First-principles data

1. tetragonal NbAcO4 [I4_1/a, #88], temperature: 600: Boltzmann equation in PET-MAD (on a structure that the potential relaxed and DFT didn't) phonon MFP at 50% of cumulative κL at 600 K from the Boltzmann transport equation with an MLIP 7.7 nm
2. β-Y2Si2O7 [C2/m], temperature: 600: Boltzmann equation in PET-MAD (on a structure that the potential relaxed and DFT didn't) phonon MFP at 50% of cumulative κL at 600 K from the Boltzmann transport equation with an MLIP 15.1 nm